amorphous indium lanthanum oxide (In:La = 5:1 in atomic ratio) with interstitial hydrogen, mean across sites; DD-PBE0 + transition-state theory with r²SCAN prefactors (remark: a learned potential made the glass; not checked against measurements; a larger cell would probably lower r2SCAN's barrier at some sites); log10 hopping rate [s⁻¹], metal-bound H to OH, lowest-E_a hop, charge state -1, 100 °C -0.8; log10 hopping rate [s⁻¹], metal-bound H to OH, lowest-E_a hop, charge state -1, 250 °C 3.1; log10 hopping rate [s⁻¹], metal-bound H to OH, lowest-E_a hop, charge state -1, 400 °C 5.3
an O vacancy holding one H in amorphous In-W-Zn oxide (In:W:Zn = 3:1:2), mean over sites; HISS + transition-state theory with r²SCAN prefactors (remark: a learned potential made the glass; not checked against measurements); log10 hopping rate [s⁻¹], metal-bound H to OH, lowest-E_a hop, charge state +1, 100 °C -2.9; log10 hopping rate [s⁻¹], metal-bound H to OH, lowest-E_a hop, charge state +1, 250 °C 1.6; log10 hopping rate [s⁻¹], metal-bound H to OH, lowest-E_a hop, charge state +1, 400 °C 4.2